| Compound | Space group | Case | Theory | Remark | Result |
|---|---|---|---|---|---|
| β-ZrF₄ (100) surface | - | ligand transfer F* + Al(CH3)3 → CH3* + AlF(CH3)2, which hands CH3 to a top Zr atom (originally bonded to 6 F; already with 1 CH3 in place of as many F), 1.54 nm² surface cell | rev-vdW-DF2//r²SCAN+rVV10 | not checked against measurements; the product has a lower form | reaction energy ΔE = E(separated products) − E(separated reactants) 0.82 eV; E_des(product) 1.26 eV |
| bimolecular oxidative-addition reaction between IrCl₃(g) and N₂H₄(g) producing Ir(NH₂)₂Cl₃(g) | - | - | r²SCAN-D4//ωB97X-D3(BJ) | the same calculation in ωB97M-V missed its lab check on activation energies; DFT didn't confirm the whole path; part of the path wasn't followed, so the barrier may be higher; strong spin-orbit coupling is left out | ΔH_TS (298 K, singlet, step 2 of 2, vs. separated reactants) -123.3 kJ/mol |
| rupture of the Si–N linkage upon H₂F₃⁻ attack on Si(NHSiH₃)F₂–NHSiH₃ (a molecular model of silicon nitride) in aqueous media | - | 3 added explicit waters, c(etchant) = 1 mol/L, along the associative path | PBE0-D3(BJ)/SMD//B3LYP-D4 | this method missed its lab check; in ωB97M-V/SMD it lies below a neighboring minimum, so is no barrier from that side | free energy of TS4 (2 hydrogen transfers) relative to the isolated reactants at 25 °C -23.6 kJ/mol |
| TiN(111)–orthorhombic Hf₀.₅Zr₀.₅O₂–TiN(111) sandwich structure with its oxygen content raised by 5.6 atoms/nm² | - | Zr atom (bonded to 6 O at 2.01 to 2.34 Å and 1 F at 2.22 Å; bonded to the added F; 5.4 Å into the orthorhombic Hf0.5Zr0.5O2 from the electrode's outer plane that the polarization points towards) at F on O's site (3.8 Å into the orthorhombic Hf0.5Zr0.5O2 from the electrode's outer plane that the polarization points towards) in a stack | r2SCAN | one small model of the interface; the oxide has a head-to-head domain wall | ground-state Bader charge of Zr 2.39 e |
| transition state of the gas-phase protolysis SiCl(CH3)3 + CH3C(O)OH → SiCl(CH3)2(OC(CH3)(O)) + CH4 | - | S = 0 pathway | ωB97X-D3(BJ) | - | absolute frequency of the imaginary mode 1121 1/cm; overall charge on the first reactant's atoms by Hirshfeld (stockholder) partitioning 0.01 e |
| amorphous indium-zinc oxide (2:1 In:Zn) | - | In atom (bonded to 5 O; to 6 O without the defect; 3.01 Å from the defect) at interstitial H (charge -1; as H on metal; nearest metals In at 1.8 Å, In at 1.9 Å, In at 3.0 Å, In at 3.4 Å and Zn at 3.7 Å) | r2SCAN | not checked against measurements; a learned potential made the glass; usually not the lowest form at this charge; includes a lasting rearrangement of the glass; without the cell's charged background, about 0.2 eV higher per unit of positive charge; with the core hole its sign may differ | In 1s BE shift (initial state only) vs. mean In BE of the defect-free film 0.18 eV; initial-state contribution to the In 1s binding energy shift, referenced to the same atom with no defect present 0.39 eV |
| α-cristobalite SiO₂(101) with a single-silanol density of 4.9 nm⁻² | - | band of the umbrella of CH3 bonded to Si (3 modes per cell) at the reacting site before the step O-SiMe3* + MoO2Cl2 → O-MoO2Cl* + SiMe3Cl (earlier: SiMe3(NMe2) binds at O-H and loses NMe2 as HNMe2), cell area 1.6 nm² | r²SCAN+rVV10 | such values missed their lab check in r2SCAN+rVV10 | intensity-weighted average harmonic wavenumber 1272 1/cm; harmonic frequency with H replaced by D 1013 1/cm |
| Al(CH₃)Cl_ad → AlCl_ad + CH₃_ad on C-precovered Al₃Ta(110) (Al-term., 9.3 C_ad/nm²) | - | surface cell area 1.4 nm² | optB88-vdW//rev-vdW-DF2 | the same calculation in rev-vdW-DF2 missed its lab check on clean surfaces' barriers; the surface itself rearranges; the layer rearranges into a higher form than its reference, and a lower one may exist; an adsorbed state may be short-lived; the layer has a lower arrangement that the search missed; the search may have missed a lower arrangement of the layer; may include a further rebuilding of the surface; only an estimate, as no saddle converged | E_a from the adsorbed reactant 0.37 eV |
| zinc-blende BP | F-43m | interstitial Pd | r2SCAN | the spin is unsure; a lower state may be missing | number of unpaired electrons (q = +1) 1; number of unpaired electrons (q = 0) 0.0; Pd site-projected magnetic moment inside the PAW augmentation sphere, defect charge +1 0.13 Bohr magnetons |
| gas-phase dissociation SeCl(NiPr2)⁻ (in loosely held pieces) → SeCl + NiPr2⁻ | - | - | ωB97M-V//ωB97X-D3(BJ) | not checked against measurements | E_diss at 0 K 3.37 eV |
| ferroelectric TaLiO₃ | R3c | Ag_{Li} | DD-RSH-CAM | a charge may not be stable | ZPL position for electron capture by a center of charge +1 4.29 eV; reorganization energy for electron capture by the q = +1 defect 1.51 eV; mean energy of the phonons coupled to electron capture by a center of charge +1 57 meV; S (Huang–Rhys, lower bound) for e⁻ capture at q = +1 26.3; classical ΔE_b for nonradiative electron capture at charge +1 1.28 eV; PL peak position for radiative electron capture by the +1 charge state 2.78 eV |
| AlTi₂C | P6₃/mmc | Wᵢ | PBEsol on r²SCAN geometries | not checked against measurements; a lower, disordered structure isn't counted; it pushes an atom of Ti off its site | heat of solution of W from bulk tungsten 2.58 eV |
| amorphous In-Zn oxide (In:Zn = 1:5) | - | O atom (neighbours Zn at 1.91 Å (which has 3 O), Zn at 1.93 Å (4 O), Zn at 2.02 Å (4 O), Zn at 2.03 Å (4 O)), defect-free, quenched sample 4 | r²SCAN ΔSCF | not checked against measurements; a learned potential made the glass | O 1s core-level binding energy shift relative to the O average in the defect-free film 0.21 eV |
| AlTa₂C | P6₃/mmc | Os_{Al} | r2SCAN | not checked against measurements | Os impurity formation energy, referenced to bulk Os and bulk Al 1.21 eV |
| 4H-SiC | P6₃mc | Al_{Si}-Cl_{C} associate, lowest-energy structure taken separately for each charge | HSE06 | not checked against measurements | relaxation volume (charge state +1, electron reservoir at the VBM) 13.7 Å^3; relaxation volume of the defect with charge +1, electron chemical potential at the CBM 14.1 Å^3; linear strain dependence of the formation energy under in-plane biaxial tension on (001), defect charge +1, Fermi level pinned at the valence band edge -447 meV/%; minimum ∂E_form/∂ε over orientations, uniaxial tension along [100] with lateral relaxation, charge state +1, Fermi level at E_v -184 meV/%; max ∂E_form/∂ε for [100] uniaxial stress, tension positive, maximum taken over orientations, charge state q = +1, ε_F = VBM -162 meV/% |
| carbon substituting for oxygen near the interface of amorphous Al₂O₃ on amorphous InGaZnO₄ | - | 6.9 Å deep in a-InGaZnO₄, measured from interface 1 | HSE06 | one site in one model; one charge is only metastable; the glass itself may hold the carrier; includes a wider rearrangement of the stack; an unsure charge correction; this method missed its lab check | thermodynamic transition level ε(+6/+4) relative to the valence band maximum of amorphous InGaZnO₄ 3.18 eV |